Crystal; Case; Theory; Remark; Result
Cl diffusion along the Σ5 (310)[001] symmetric tilt grain boundary in bcc Mo; -; DFT (PBEsol); the same calculation in r2SCAN missed its lab check; "diffusion barrier of the Cl interstitial or interstitialcy along [001] 0.92 eV; diffusion barrier of the Cl interstitial or interstitialcy along [1-30] 0.92 eV"
GaN (space group P63mc) with 2.08% S occupancy of the N sites (9.2×10²⁰ S atoms per cm³); neutral dopants on a regular lattice, r2SCAN cell of the dopant-free crystal, SOC off; TASK on r²SCAN geometries; the same calculation in HSE06 missed its lab check; "absorption-edge blueshift of the pristine host in the rigid-band approximation (RBA) at equivalent electron doping 1.313 eV; optical mass for the same number of electrons added to the frozen bands of the undoped host 0.406 m0; unscreened ħω_p (undoped host, rigid bands, same electron concentration) 1.76 eV"